{"formula": "Zr2Ni17", "sg": "R-3m", "xc": "r²SCAN", "calculated density [g/cm^3]": 8.79, "decomposition energy ΔE_d (compound minus competing phases) [meV per atom]": 44, "cohesive energy (E_coh) [eV atom⁻¹]": 4.91, "DOS at E_F [per eV per atom]": 1.014}
{"formula": "K2Mo2O7", "sg": "P-1", "xc": "r²SCAN+U", "calculated density [g/cm^3]": 3.61, "decomposition energy ΔE_d (compound minus competing phases) [meV per atom]": -20}
{"formula": "copper diphosphide", "sg": "P2_1/c", "case": "(100) surface", "xc": "r²SCAN", "surface energy per unit area [J m-2]": 0.51}
{"formula": "DyCuAl", "sg": "P-62m", "xc": "r²SCAN", "bulk elastic modulus [GPa]": 90}
{"formula": "2H-niobium disulfide", "xc": "r²SCAN", "atomic volume [Å^3/atom]": 20.5}
{"formula": "ordered LiSn0.5Si0.5S2", "sg": "I-42m", "xc": "r²SCAN+rVV10", "magnetic moment [μ_B/atom]": 0.00}
{"formula": "C6H4P4N2F8", "sg": "P-1", "xc": "GW (G0W0@r²SCAN)", "calculated energy band gap [eV]": 6.99}
{"formula": "CsLu2Cu3Se5", "sg": "Cmcm", "xc": "r²SCAN+rVV10", "magnetic moment [μ_B/atom]": 0.00}